Formula; Symmetry; Case; Functional; Electron affinity (EA) [eV]
trigonal GaInP2 (11-20); P3m1, #156; 6.1 Å film; DFT (PBEsol); 4.5